Computed values

At the r²SCAN with semicore states level, an O atom (bonded to 1 In, 1 Ga and 1 Zn at 1.82 to 2.13 Å) in amorphous InGaZnO4 (pristine, quenched model 4) (remark: such values missed their lab check; a learned potential made the glass) shows a quadrupole coupling C_Q of ¹⁷O of 5.10 MHz.